Compound; System; Method; Remark; Result
(0001)-oriented α-Al2O3 with a hydroxylated surface (15.3 bridging OH sites/nm²); band of the O-H stretch of hydrogen-bonded OH bonded to two Al and Hf (2 modes per cell) at the reacting site before the step O-HfCl3* + H2O → O-HfCl2(OH)* + HCl (earlier: HfCl4 binds at O-H and loses Cl as HCl), in-plane cell area of 1.4 nm²; DFT (PBEsol); "not checked against measurements; rough, from few k-points"; infrared intensity (per cell, summed over both in-plane directions) 2200 km/mol
amorphous SiO2 with 4.1 OH per nm²; "N atom (in C7H18NSi, which has no bond to the surface; bonded to H, 2 C and Si; donating an H bond to O) of reacted trimethyl(pyrrolidino)silane (turned into C7H18NSi (with H from the slab, with no bond to the surface)), coverage 0.69 per nm²"; HSE06 ΔSCF on r2SCAN+rVV10 geometries; "its lab check passed, but had no case like this; one small patch, and a learned potential made the glass; the surface is metastable, as it has a lower form; other products may be lower"; core-level N 1s binding energy (from the vacuum level of the adsorbate-free surface, calibrated to one measured line) 405.87 eV
c-[C(C(C)(CH2))CCHC(CH2)CHCH]* + O* → c-[C(C(C)(CH2))CCC(CH2)CHCH]* + OH* on Ru(10-15); -; optB88-vdW//rev-vdW-DF2; not checked against measurements; reaction energy (each species adsorbed separately) 0.20 eV
amorphous InGaZnO4 of low density (4.75 g/cm³); "O atom (bonded to 1 In and 3 Zn; 3.25 Å from the defect) at interstitial H (charge +1; as a hydroxyl; nearest metals In at 2.6 Å, In at 2.6 Å, Zn at 2.8 Å, In at 2.8 Å and Zn at 3.0 Å)"; r2SCAN meta-GGA; "not checked against measurements; a learned potential made the glass; without the cell's charged background, about 0.2 eV higher per unit of positive charge; with the core hole its sign may differ"; "initial-state O 1s binding-energy shift (relative to its element's mean in the defect-free film) 0.14 eV; initial-state O 1s binding-energy shift (relative to the same atom without the defect) 0.03 eV"
Nb at the bcc Mo Σ5 (210)[001] symmetric tilt GB; X_Mo substitutional at the GB, distance to GB plane 2.4 Å, one X atom per 0.89 nm²; r2SCAN meta-GGA; this method missed its lab check; segregation energy from a substitutional site in bulk Mo (negative if bound) 0.10 eV
vapor-phase reaction of Ir(acac)(CO)2 with H2 to form the oxidative-addition product IrH2(acac)(CO)2; acac: acetylacetonate; PW6B95-D3(BJ)//ωB97X-D3(BJ); the same calculation in ωB97M-V missed its lab check on activation energies; activation enthalpy at 298 K (from separated reactants, singlet path) 109.4 kJ/mol
substitutional nitrogen (N_O) with additional fluorine near the a-Al2O3/a-InGaZnO4 heterointerface; d_int = 2.5 Å (in a-InGaZnO4, from interface #1); HSE06 hybrid DFT; "one site in one model; includes a wider rearrangement of the stack; this method missed its lab check"; transition level above valence band of amorphous InGaZnO4 (+2/+1) 1.19 eV
junction of face-centered cubic copper (111) with RuAl(110) in the CsCl structure; bottom → top, 18:8 surface cells, ε_max = 1.3%, close-packed rows ∥; r2SCAN + Landauer transport; "this method missed its lab check on sharp joins of pure metals; an idealized interface; it has moments that may be an artifact"; "specific resistance of one spin channel alone (spin up) 2.17 fΩ m²; specific resistance of one spin channel alone (spin down) 2.05 fΩ m²"